Computed values

- bare a-InGaZnO₄, surface In atom (bonded to 4 O, and to I of the adsorbate; 1.1 Å below the adsorbate-free surface's top heavy atom) beside intact adsorbed SiH2I2, surface concentration Γ = 0.86 nm⁻²: r2SCAN on r2SCAN+rVV10 geometries (remark: one small patch, and a learned potential made the glass; at best metastable, as a reacted form is lower) Bader effective charge of indium in the ground state 1.79 e, final-state Bader charge of In, including the core-hole charge 2.19 e